DFT results

We ran r²SCAN on an O atom (bonded to 1 In and 3 Zn; 3.68 Å from the defect) at interstitial H (charge +1; as a hydroxyl; nearest metals In at 2.7 Å, Zn at 2.8 Å, In at 2.8 Å, In at 3.1 Å and In at 3.1 Å) in amorphous InGaZnO4 (cooled at 270 K/ps) (remark: not checked against measurements; a learned potential made the glass; includes a lasting rearrangement of the glass; without the cell's charged background, about 0.2 eV higher per unit of positive charge; with the core hole its sign may differ) and found that its initial-state oxygen 1s core-electron binding energy minus its mean value in the film without defects is 0.36 eV and its change in the atom's initial-state O 1s binding energy on introducing the defect is 0.04 eV.